| crystal | symmetry | case | method | remark | result |
|---|---|---|---|---|---|
| dissociation of adsorbed SiClI2 into SiI2* and Cl* on Si-terminated Mo5Si3(110) | - | - | rev-vdW-DF2 | not checked against measurements | reaction energy (each species adsorbed separately) -0.68 eV |
| 4H-SiC | - | H_i-V_Si associate, h configuration on the Si sublattice, M(q = 0) = 1 μ_B, M(q = -1) = 2 μ_B | HISS + one-dimensional multiphonon theory with HSE06 coupling | may be a broken-symmetry spin state; the spin is unsure; other routes probably dominate; such values missed their lab check badly, and real capture can be far faster | direct multiphonon capture cross-section at 300 K (hole capture at charge -1) 1.6e-21 cm² |
| cubic diamond (C) | - | O_C-B_C associate, charge 0, spin 1/2, about Cs symmetry, nucleus: C with 4 C at 1.48 to 1.54 Å, 1.48 Å from the atom with the most spin, mean of 2 alike | HSE06 | - | principal ¹³C hyperfine value (smallest in size) -26.2 MHz; principal ¹³C hyperfine value (middle in size) -28.7 MHz; principal ¹³C hyperfine value (largest in size) -30.2 MHz; core-polarization part of the isotropic ¹³C hyperfine coupling 3.32 MHz |
| aqueous [Cd(CH2N5)2(H2O)4] | - | distorted octahedral, singlet, ligand bound by 2 ring N; ligand, in any protonation state: 5-aminotetrazolate | ωB97M-V/SMD//B3LYP-D4 with no outer waters | - | HOMO energy -8.760 eV; LUMO energy (may be a diffuse state) 0.678 eV; continuum solvation energy -153.9 kJ/mol; dipole moment 8.62 D |
| single silver adatom at the B-type step edge, with its triangular microfacet, on osmium (0001) | - | - | PBEsol | the same calculation in r2SCAN+rVV10 missed its lab check on barriers | hopping barrier on the upper terrace 0.097 eV; hopping barrier along the step's foot 0.440 eV; barrier for descending the step by a hop, from its upper edge 0.444 eV; Ehrlich-Schwoebel barrier by a hop (descent saddle less terrace saddle) 0.329 eV |
| Be/Ti co-doped rocksalt GaN with 8.33% Be and 8.33% Ti on the cation sites | - | zero pressure, one Ga40Be4Ti4N48 SQS | r²SCAN+rVV10 | not checked against measurements | lattice constant a 4.208 Å |
| β-Si3N4(0001) with 6.0 NH2 and 6.0 NH per nm² | - | band of the rock of NH2 bonded to Hf and Si (mixed with the twist of NH2 bonded to Hf and Si; one mode per cell) at the reacting site after the step N-H* + HfCl4 → N-HfCl3* + HCl, 1.5 nm² cell | PBEsol | not checked against measurements; the product may have lower forms; rough, from few k-points | infrared intensity (per cell, summed over both in-plane directions) 190 km/mol |
| clean monoclinic ZrO2(-111) surface | - | Cl atom (bonded to Cl) of intact adsorbed Cl2, θ = 0.75 nm⁻² | HSE06 ΔSCF on r²SCAN+rVV10 geometries | its lab check passed, but had no case like this; at best metastable, as a reacted form is lower; less sure, as electrons probably drifted into a level that the hole pulls down | core-level Cl 2p3/2 binding energy (from the vacuum level of the adsorbate-free surface, calibrated to one measured line) 205.22 eV |
| the gas-phase protolysis SiCl2F2 + HF → SiClF3 + HCl | - | - | CCSD(T)//ωB97X-D3(BJ) | the same calculation in ωB97M-V missed its lab check on activation energies | activation enthalpy at 298 K (from separated reactants, singlet path) 116.0 kJ/mol |
| zinc blende BN | - | V_N-C_B associate, charge state +1, total spin 1/2, approximate point group C3v | PBEsol on HSE06 geometries | - | net spin on all the B atoms 0.34 electrons; net spin on all the C atoms 0.51 electrons; net spin on all the N atoms 0.15 electrons |
| pristine Cu2O(111) | - | C atom (bonded to 3 H and N; one of 6 alike) of intact adsorbed HfCp(NMe2)3, θ = 0.81 nm⁻² | HSE06 ΔSCF on r²SCAN+rVV10 geometries | not checked against measurements; another termination may be more stable; the surface is metastable, as it has a lower form; partly dissociated, with a bond stretched by over 18% | core-level C 1s binding-energy shift (relative to C bonded to 3 H and N in gaseous HfCp(NMe2)3) -0.49 eV |
| bixbyite In2O3 | Ia-3 | Na on In's site, C2-symmetric In site, charge -2, no free-carrier scattering, 1e20 defects/cm³ | PBEsol (partly with r²SCAN force constants) + T-matrix and Boltzmann transport | the same calculation in r2SCAN missed its lab check on dopants that give free carriers; the change in the bonds probably reaches beyond the atoms calculated | lattice thermal conductivity at 300 K (with only the defect's mass change) 12.3 W/(m K) |
| clean (100) face of silicon with p(2×2)-ordered buckled dimers | - | band of the antisymmetric C-H stretch of CH3 bonded to N (the higher in wavenumber of 2 such; 9 modes per cell) at the reacting site after the step HfCp(NMe2)3 → Hf(C5H5)(NMe2)2* + NMe2*, lateral cell size 1.2 nm² | r²SCAN+rVV10 | the product may have lower forms | harmonic wavenumber of the band's lowest mode 3011 cm-1; harmonic wavenumber of the band's highest mode 3110 cm-1; harmonic wavenumber (as seen by a field normal to the surface) 3041 cm-1; harmonic wavenumber (as seen by a field parallel to the surface) 3054 cm-1 |
| HfO2 | Pca2_1 | Ti_Hf-Si_Hf associate, charge +1, spin 1/2, about C1 symmetry, nucleus: Hf with 7 O at 2.08 to 2.25 Å, 3.64 Å from the atom with the most spin | HSE06 | a lower, rearranged state exists; the electron may be partly the host's own; the isotropic part lacks core polarization | isotropic ¹⁷⁷Hf hyperfine coupling a -6.87 MHz; axial ¹⁷⁷Hf hyperfine coupling b (A∥ = a + 2b) 0.19 MHz |
| a Ga dangling bond (backed by three N) with added SH near the interface of SiO2 on the polar faces of Al0.25Ga0.75N | - | 0.6 Å into the Al0.25Ga0.75N from interface 1, the metal face, (0001), of Al0.25Ga0.75N against SiO2 | HSE06 | one site in one model; the passivant also bonds to other atoms; its depth differs with its charge | net spin moment (charge state 0) 0.00 μB |
| hexagonal SiC (4H, P6₃mc) with 3.0×10²¹ Mg atoms/cm³ occupying 6.25% of the C positions | - | periodic array of neutral dopants, site beside 4 Si (quasi-cubic), at the undoped r2SCAN lattice, site symmetry 1, no spin-orbit coupling | r2SCAN | not checked against measurements; the structure may be peculiar to so small a cell; another form is close in energy, and other methods may prefer it | band velocity relative to the undoped band's (corrected for the array's band folding, valence band, at the level that one hole per dopant would reach) 0.76; spectral weight kept by the unfolded band (valence band, at the level that one hole per dopant would reach) 61 %; share of the band on Mg (valence band, at the level that one hole per dopant would reach) 0.1 %; share of the band on the replaced atom before doping (valence band, at the level that one hole per dopant would reach) 4.4 % |
| the reaction Rh(cod)(Cp)* → Rh(Cp)* + cod* on Rh(111) precovered with 5.1 H per nm² | - | 1.57 nm² cell, cod: 1,5-cyclooctadiene | harmonic transition-state theory on RPBE//rev-vdW-DF2 | DFT didn't follow the whole path; may be too fast, as any rise to the separated fragments isn't counted; the reactant is unbound in this method, so this means little | log10 of the forward rate constant in s⁻¹ (200 °C) -5.7; log10 of the forward rate constant in s⁻¹ (300 °C) -2.2; log10 of the forward rate constant in s⁻¹ (400 °C) 0.2 |
| Pt(111), with a quarter layer of O in fcc hollows (2×2) | - | C atom (in C5H4N; bonded to N and C, and to O of the surface) of reacted pyridine (split into C5H4N (on O and Pt) and H (on Pt)), coverage 0.94 per nm² | PBEsol ΔSCF on r²SCAN+rVV10 geometries | its lab check passed, but had no case like this; other products may be lower | core-level C 1s binding energy (from the Fermi level, calibrated to one measured line) 286.31 eV |
| unpassivated germanium (100) in the p(2×2) tilted-dimer structure | - | C atom (in C6H18HfN3; bonded to 3 H and N; C-N 1.46 Å; one of 4 alike) of the adsorbed product of the step Hf(NMe2)3* → Hf(NMe2)2* + NMe2* (earlier: Hf(NMe2)4 dissociates at its bond to NMe2), θ = 0.78 nm⁻² | r²SCAN+rVV10 | the product may have lower forms | shortest bond length C-H 1.09 Å; longest bond length C-H 1.10 Å; height above the adsorbate-free surface's top heavy atom 2.2 Å |
| bare W(110) surface | - | band of the skeletal bend at C bonded to two C, N and two W (mixed with the symmetric W-C stretch of C bonded to two C, N and two W; the 3rd highest in wavenumber of 3 such; one mode per cell) at the reacting site after the step aniline → NHPh* + H* (aniline dissociates at a bond to H), lateral cell size 1.1 nm² | PBEsol | not checked against measurements; the product may have lower forms | infrared intensity (per cell, field normal to the surface) 0.3 km/mol |
| Nb2N | P-31m | potassium diffusion by exchange with a vacancy, substitutional on the Nb site, paired with V_Nb | RPBE on r²SCAN geometries | not checked against measurements | solute-vacancy binding energy (positive if they attract) 1.55 eV |
| cubic La2O3 | Ia-3 | Pb on La's site, on the 8a site with 6 O neighbours at a mean 2.45 Å | r²SCAN with HSE06 band edges | this method missed its lab check | highest stable charge 1 e; lowest stable charge -3 e |
| gaseous ReBr4 | - | name: rhenium tetrabromide | G0W0@ωB97X-D3(BJ)//ωB97X-D3(BJ) | not checked against measurements | binding energy of occupied level 1 (counted from the highest, with levels of like energy grouped) 8.4 eV; binding energy of occupied level 2 (counted from the highest, with levels of like energy grouped) 9.0 eV; binding energy of occupied level 3 (counted from the highest, with levels of like energy grouped) 9.2 eV; binding energy of occupied level 4 (counted from the highest, with levels of like energy grouped) 10.5 eV; binding energy of occupied level 5 (counted from the highest, with levels of like energy grouped) 10.8 eV; binding energy of occupied level 6 (counted from the highest, with levels of like energy grouped) 11.0 eV |
| reaction Ni(CH2CHCH2)(Cp)* → Ni(CH2CCH2)(Cp)* + H* on Si-terminated NiSi2(111) precovered with 5.2 CH2CHCH2 per nm² | - | simulation cell of 1.15 nm² in the surface plane | optB88-vdW//rev-vdW-DF2 | the same calculation in rev-vdW-DF2 missed its lab check on clean surfaces' barriers; the layer has a lower arrangement that the search missed; the surface itself rearranges; counts from the reactant's rearranged layer; the top may be too high, as its layer is in a higher form than the reactant's; the search may have missed a lower arrangement of the layer | energy of the transition state relative to the gas-phase reactant 1.80 eV |
| decomposition of adsorbed WBr5 to adsorbed WBr4 and adsorbed Br on silicon-terminated tetragonal WSi2(112) with 5.6 preadsorbed bromine atoms per square nanometer | - | simulation cell of 1.24 nm² in the surface plane | r²SCAN+rVV10//rev-vdW-DF2 | the same calculation in rev-vdW-DF2 missed its lab check on clean surfaces' barriers; the layer has a lower arrangement that the search missed; the surface itself rearranges; the layer rearranges into a lower form than its reference; it binds differently on the clean surface | energy of the transition state less that on the clean surface, both relative to the gas 4.49 eV |
| hydroxylated ZnO(10-10) surface of wurtzite with 3.0 terminal OH, 3.0 bridging OH and 3.0 H2O molecules per nm² | - | C atom (in C8H25HfN4; bonded to 3 H and N; one of 8 alike) of reacted Hf(NMe2)4 (turned into C8H25HfN4 (with H from the slab, on O)), θ = 0.75 nm⁻² | r²SCAN ΔSCF on r²SCAN+rVV10 geometries | not checked against measurements; other products may be lower | core-level C 1s binding-energy shift (relative to C bonded to 3 H and N in gaseous Hf(NMe2)4, a mean over 8 such atoms) -0.58 eV; initial-state part of the C 1s shift (relative to C bonded to 3 H and N in gaseous Hf(NMe2)4, a mean over 8 such atoms) 0.19 eV; final-state (screening) part of the C 1s shift (relative to C bonded to 3 H and N in gaseous Hf(NMe2)4, a mean over 8 such atoms) -0.77 eV |
| EtCpH* → EtCp* + H* on the Ir(100) surface | - | EtCpH: 1-ethylcyclopentadiene | harmonic transition-state theory on optB88-vdW//rev-vdW-DF2 | the same calculation in rev-vdW-DF2 missed its lab check on barriers | log10 of the forward rate constant in s⁻¹ (200 °C) 10.3; log10 of the forward rate constant in s⁻¹ (300 °C) 10.9; log10 of the forward rate constant in s⁻¹ (400 °C) 11.3; log10 of the backward rate constant in s⁻¹ (300 °C, per site at unit coverages) 3.4; log10 of the reaction probability per collision from the gas (300 °C) 0.0 |
| In diffusion along the coincident-site Ir(111)/SiO2(0001) heterointerface (O-terminated α-quartz SiO2) | - | 13:4 coincidence cell, rotation angle 13.9°, SiO2 strained by -0.4% and -0.4% | RPBE | the same calculation in r2SCAN missed its lab check; an idealized interface; metastable, as the host can rebuild around the defect | energy of the In interstitial or interstitialcy above the most stable state of In there 0.38 eV |
| Nb3Al | Pm-3n | freestanding 0.42-nm-diameter nanowire oriented along the [100] direction, 4 atoms/cell, cell formula AlNb3, 300 K, I ∥ wire axis | PBEsol + non-self-consistent spin-orbit coupling on rescaled r²SCAN geometries | not checked against measurements | ballistic conductance (Fermi level shifted by -0.2 eV) 0.778 G₀; ballistic conductance (Fermi level shifted by -0.1 eV) 0.0283 G₀; ballistic conductance (Fermi level shifted by +0.1 eV) 0.0312 G₀; ballistic conductance (Fermi level shifted by +0.2 eV) 0.828 G₀ |
| wurtzite AlN | P63mc | Zr on Al's site next to Zr on Al's site, charge +1, spin 1/2, about Cs symmetry, nucleus: Al with 4 N at 1.85 to 1.90 Å, 3.25 Å from the atom with the most spin | r²SCAN on HSE06 geometries | - | quadrupole coupling eQVzz/h of ²⁷Al -3.52 MHz; net spin on the atom (in its Voronoi cell) 0.006 electrons |
| AlH2(N(CH3)2)* decomposition to AlH2* and N(CH3)2* on the aluminum-terminated (10-11) surface of Ni2Al3 | - | - | RPBE//rev-vdW-DF2 | only an estimate, as no saddle converged | activation barrier from the adsorbed reactant 0.70 eV; energy of the transition state relative to the gas-phase reactant -1.11 eV |
| O2 adsorbed on the (10-15) surface of ruthenium precovered with 1.2 dmbd per nm² | - | 1.69 nm² cell, dmbd: 2,3-dimethylbutadiene | rev-vdW-DF2 | this method missed its lab check on clean surfaces; an adsorbed state may be short-lived; it may split as it lands | adsorption energy (negative if bound) -2.91 eV |